DFT results

At the LDA on r2SCAN+rVV10 geometries level, a free-standing (100) film of 8 cation layers cut from tetragonal (P42/nmc) Hf0.5Zr0.5O2 (indexed on a 3.6 × 3.6 × 5.2 Å cell, Hf and Zr in alternate planes, with 3 × (O added as a peroxide) on each face per 37 Å² cell) (remark: not checked against measurements) shows an energy of the parent bulk crystal relative to the bulk monoclinic (P21/c) phase of 84.5 meV per cation.